Calculated properties

TaNbCo4Al6 [I4/mmm], on the lattice of TaNbRh4Al6 / r²SCAN / average nearest-neighbor distance 2.583 Å / average of the 8 shortest interatomic distances from the Co site 2.522 Å
α-GeTe, under uniaxial strain of +3% in the [11-20] direction, other dimensions fixed / r²SCAN / average nearest-neighbor distance 2.814 Å / shortest Ge–X distance (X in the first shell) 2.814 Å / largest Ge–ligand distance in the first coordination shell 3.351 Å
B1 Co1 [Cmcm], [010]–[100] shear strain: +1.12% / r²SCAN / average nearest-neighbor distance 1.943 Å / shortest B–X distance (X in the first shell) 1.834 Å / largest B–ligand distance in the first coordination shell 2.126 Å
O6 S1 Sb2 [C2/c], (010) plane strained biaxially by -2.25%, remaining dimensions unchanged / r²SCAN / average nearest-neighbor distance 1.702 Å / shortest Sb–X distance (X in the first shell) 1.981 Å / largest Sb–ligand distance in the first coordination shell 2.172 Å
In1 Sb1 Se3 [P2<sub>1</sub>/m], using the SbInS<sub>3</sub> cell parameters / PBEsol / average nearest-neighbor distance 2.698 Å / average distance from the Se site to the atoms in its nearest-neighbour shell 2.770 Å
Mg3 S4 Zn1 [I-42m], using the Mg<sub>3</sub>ZnSe<sub>4</sub> cell parameters / r²SCAN / average nearest-neighbor distance 2.507 Å / average of the 4 shortest interatomic distances from the S site 2.546 Å
C1 Hf3 N2 [Immm], using the Hf<sub>3</sub>BN<sub>2</sub> cell parameters / r²SCAN / average nearest-neighbor distance 2.294 Å / average of the 6 shortest interatomic distances from the C site 2.292 Å
Sr2Li2CoO2S2 [I4/mmm], +1.5% uniaxial strain along [001], other dimensions held / PBEsol / average nearest-neighbor distance 2.287 Å / shortest O–X distance (X in the first shell) 1.906 Å / largest O–ligand distance in the first coordination shell 1.906 Å
Al1 O4 Ta1 [Cmmm], using the GaTaO<sub>4</sub> cell parameters / PBEsol / average nearest-neighbor distance 1.980 Å / average of the 6 shortest interatomic distances from the Al site 1.981 Å
Ni1 Sn2 [R-3m], using the AuSn<sub>2</sub> cell parameters / r²SCAN / average nearest-neighbor distance 2.870 Å / average of the 8 shortest interatomic distances from the Ni site 2.912 Å
Al5 Ga1 P5 Sb1 [P3m1], using the GaAl<sub>5</sub>As<sub>5</sub>Sb cell parameters / r²SCAN / average nearest-neighbor distance 2.454 Å / average of the 4 shortest interatomic distances from the P site 2.468 Å
Cd1 S2 Sc1 [R-3m], using the MgScS<sub>2</sub> cell parameters / r²SCAN / average nearest-neighbor distance 2.585 Å / average of the 6 shortest interatomic distances from the Cd site 2.651 Å
F6 Li1 Tl1 Zr1 [P312], (0001) plane strained biaxially by +3%, remaining dimensions unchanged / r²SCAN / average nearest-neighbor distance 2.126 Å / shortest F–X distance (X in the first shell) 2.023 Å / largest F–ligand distance in the first coordination shell 2.103 Å
Al5 As6 Ga1 [C222], using the GaAl<sub>5</sub>P<sub>6</sub> cell parameters / r²SCAN / average nearest-neighbor distance 2.367 Å / average of the 4 shortest interatomic distances from the As site 2.368 Å
As1 Ba1 H1 [R3m], using the BaPH cell parameters / r²SCAN / average nearest-neighbor distance 1.978 Å / average distance from the As site to the atoms in its nearest-neighbour shell 1.543 Å
Sn4GeTe5 [I4], +2.25% shear strain between [100] and [001] / r²SCAN / average nearest-neighbor distance 2.963 Å / shortest Ge–X distance (X in the first shell) 2.794 Å / largest Ge–ligand distance in the first coordination shell 3.287 Å
beta-cristobalite-type GeO2 [I-42d] / r²SCAN (remark: doubtful: two programs disagree under PBEsol) / average nearest-neighbor distance 1.748 Å / shortest O–X distance (X in the first shell) 1.748 Å / largest O–ligand distance in the first coordination shell 1.748 Å
Os1 P1 Sb1 [Pmn2<sub>1</sub>], using the OsAsSb cell parameters / r²SCAN / average nearest-neighbor distance 2.487 Å / average of the 4 shortest interatomic distances from the P site 2.477 Å
CuZn2Ge [P63/mmc], on the lattice of IrZn2Ge / r²SCAN / average nearest-neighbor distance 2.520 Å / average of the 11 shortest interatomic distances from the Cu site 2.673 Å
C2 Zr3 [P-3m1], (11-20) plane strained biaxially by +1.5%, remaining dimensions unchanged / r²SCAN / average nearest-neighbor distance 2.293 Å / shortest C–X distance (X in the first shell) 2.264 Å / largest C–ligand distance in the first coordination shell 2.422 Å
hexagonal Pd2Ge [P-62m], +1.8% shear strain between [0001] and [11-20] / r²SCAN / average nearest-neighbor distance 2.529 Å / shortest Pd–X distance (X in the first shell) 2.479 Å / largest Pd–ligand distance in the first coordination shell 2.931 Å
HfVNi2Ge4 [P4mm], on the lattice of HfTiNi2Ge4 / r²SCAN / average nearest-neighbor distance 2.531 Å / average of the 12 shortest interatomic distances from the V site 2.771 Å
Be2 Cd1 Te6 Zn3 [P3m1], [1-100]–[11-20] shear strain: +3% / r²SCAN / average nearest-neighbor distance 2.565 Å / shortest Zn–X distance (X in the first shell) 2.620 Å / largest Zn–ligand distance in the first coordination shell 2.639 Å
Cd1 Mg7 O8 [Pmmm], using the Mg<sub>7</sub>ZnO<sub>8</sub> cell parameters / r²SCAN / average nearest-neighbor distance 2.046 Å / average of the 6 shortest interatomic distances from the Cd site 2.219 Å
La2CuSi [Pmmm], on the lattice of La2AgSi / r²SCAN / average nearest-neighbor distance 3.242 Å / average of the 14 shortest interatomic distances from the Cu site 3.497 Å
Ni1 Si1 V1 [C2/m], using the TaNiSi cell parameters / r²SCAN / average nearest-neighbor distance 2.353 Å / average of the 16 shortest interatomic distances from the V site 2.884 Å
Ge1 Nb1 Si1 V1 [Pmm2], using the TiNbSiGe cell parameters / PBEsol / average nearest-neighbor distance 2.635 Å / average of the 12 shortest interatomic distances from the V site 2.832 Å
O2 Pb1 [I4<sub>1</sub>/amd], (100) plane strained biaxially by +3%, remaining dimensions unchanged / r²SCAN / average nearest-neighbor distance 2.186 Å / shortest Pb–X distance (X in the first shell) 2.181 Å / largest Pb–ligand distance in the first coordination shell 2.244 Å
As4 Bi2 Ga3 In3 [P3m1], using the In<sub>3</sub>Ga<sub>3</sub>As<sub>4</sub>Sb<sub>2</sub> cell parameters / r²SCAN / average nearest-neighbor distance 2.563 Å / average of the 4 shortest interatomic distances from the Bi site 2.736 Å
K2 Li2 Sn1 Te4 [Fmm2], (001) plane strained biaxially by +3.6%, remaining dimensions unchanged / r²SCAN / average nearest-neighbor distance 3.005 Å / shortest Sn–X distance (X in the first shell) 2.783 Å / largest Sn–ligand distance in the first coordination shell 2.791 Å
PdNi2Ga [P4/mmm], +1.6% biaxial strain in the (110) plane, other dimensions held / r²SCAN / average nearest-neighbor distance 2.580 Å / shortest Ga–X distance (X in the first shell) 2.580 Å / largest Ga–ligand distance in the first coordination shell 2.634 Å
high-temperature hexagonal BaAl<sub>2</sub>O<sub>4</sub>, [1-100]–[0001] shear strain: +5.4% / r²SCAN / average nearest-neighbor distance 1.886 Å / shortest Ba–X distance (X in the first shell) 2.710 Å / largest Ba–ligand distance in the first coordination shell 3.261 Å